Calculated properties

HISS gives MnNi5 (No. 65) (same cell size and shape as TaNi5) a calculated band gap of 0.0 eV.